Calculated properties

At the the study of a defect (r²SCAN+rVV10, against HSE06's band edges) level, a H interstitial defect in Li2ThTe3 (space group R-3) shows an energy of formation of the defect with the Fermi energy at the gap centre, in the growth limit that favours it of 1.23 eV and a formation energy of H_i⁺ at the VBM relative to H2 gas of 0.62 eV.
At the the study of a defect (r²SCAN+rVV10, against HSE06's band edges, with one trapped carrier's self-interaction removed) level, P substituting for S in Cs2Sn2S3 (space group I2_13) shows an energy of formation of the defect with the Fermi energy at the gap centre, in the growth limit that favours it of 1.12 eV.
According to the study of a defect (r²SCAN+rVV10, against HSE06's band edges), a H interstitial defect in CsBaSb (space group Pnma) has an energy of formation of the defect with the Fermi energy at the gap centre, in the growth limit that favours it of 1.19 eV.
At the the study of a defect (r²SCAN, against HSE06's band edges) level, a H interstitial defect in cubic K2Sn2O3 shows an energy of formation of the defect with the Fermi energy at the gap centre, in the growth limit that favours it of 1.55 eV.
According to the study of a defect (r²SCAN, against HSE06's band edges), a H interstitial defect in LaCuS2 (space group P2_1/c) has an energy of formation of the defect with the Fermi energy at the gap centre, in the growth limit that favours it of 1.66 eV.
According to the study of a defect (r²SCAN, against HSE06's band edges), P on S's site in ScInS3 (space group I41/amd) has an energy of formation of the defect with the Fermi energy at the gap centre, in the growth limit that favours it of 1.47 eV, a defect PL peak position of 1.02 eV and a classical carrier capture barrier ΔEb of 0.56 eV.
According to the study of a defect (r²SCAN, against HSE06's band edges), interstitial H in NaLaSiSe4 (space group Ama2) has an energy of formation of the defect with the Fermi energy at the gap centre, in the growth limit that favours it of 1.79 eV.
According to the study of a defect (r²SCAN+rVV10, against HSE06's band edges), In substituting for Sn in ThSn2O4 (space group I4/mmm) has an energy of formation of the defect with the Fermi energy at the gap centre, in the growth limit that favours it of 0.60 eV, a photon energy at the emission maximum of 1.26 eV and a classical carrier capture barrier ΔEb of 0.93 eV.
According to the study of a defect (r²SCAN+rVV10, against HSE06's band edges), P on S's site in Rb2PdS2 (space group Immm) has an energy of formation of the defect with the Fermi energy at the gap centre, in the growth limit that favours it of 1.43 eV.
At the the study of a defect (r²SCAN, against HSE06's band edges) level, Pb substituting for Bi in ε-bismuth sesquioxide shows an energy of formation of the defect with the Fermi energy at the gap centre, in the growth limit that favours it of 0.40 eV.
At the the study of a defect (r²SCAN, against HSE06's band edges) level, Au substituting for Cu in lanthanum copper oxysulfide (space group P4/nmm) shows an energy of formation of the defect with the Fermi energy at the gap centre, in the growth limit that favours it of 0.77 eV.
According to the study of a defect (r²SCAN+rVV10, against HSE06's band edges), Se substituting for Br in Na2HfBr6 (space group R-3) has an energy of formation of the defect with the Fermi energy at the gap centre, in the growth limit that favours it of 1.48 eV, a photon energy at the emission maximum of 1.49 eV and a classical carrier capture barrier ΔEb of 0.60 eV.